Calculated properties

Compound, Symmetry, Functional, Remark, Electron effective mass m* [m_0]
triclinic SnZn2SiAs2P2, P1, DFT (LDA), -, 0.08
orthorhombic Sr2OIBr, Ima2, DFT-r2SCAN, -, 0.34
tetragonal IrPO4, I41md, rMS-RPBEl, -, 0.52
MnAlSn, I4mm, HISS, -, 0.96
CdZnSn2O6, R3, BEEF-vdW, -, 0.17
tetragonal BiSO, I4/mmm, DFT-r2SCAN, -, 0.35
rhombohedral yttrium gallium nitride YGaN2, R3m, DFT (LDA), -, 0.18
trigonal indium gallium aluminum nitride InGaAl6N8, P3m1, WC, -, 0.37
tetragonal TiSiC2, P-4m2, WC, -, 0.51
K2SiGeH6, Pm, DFT-PBEsol, -, 0.86
monoclinic lithium scandium rhodium oxide Li2ScRhO4, P2/m, WC, doubtful, 1.17
Ca8N2Bi2TeSe, Amm2, DFT (LDA), -, 0.30